Computed values

HSE predicts that Ga on Si's site next to a vacancy of Si in 4H-SiC (P63mc) (on the hexagonal site of Si and the quasi-cubic site of Si, net spin 3 μB at charge -2 and 2 μB at charge -3) (remark: the spin is unsure; the pair isn't bound at some charges; such values missed their lab check) has an emission width at 0 K (hole capture at charge -3) of 0.38 eV.
r²SCAN gives Ge substituting for Ga complexed with a Ga vacancy defect in wurtzite GaN (spin-polarized, total moment 3 μB at charge state +1 and 2 μB at charge state 0) (remark: the spin is unsure; such values missed their lab check) an emission width at 0 K (electron capture at charge +1) of 0.31 eV.
DD-r2SCAN gives Tc substituting for Al in α-Al2O3 (spin-polarized, total moment 1 μB at charge state -1 and 0 μB at charge state -2) (remark: a lower electronic state was found; such values missed their lab check) an emission width at 0 K (hole capture at charge -2) of 0.74 eV.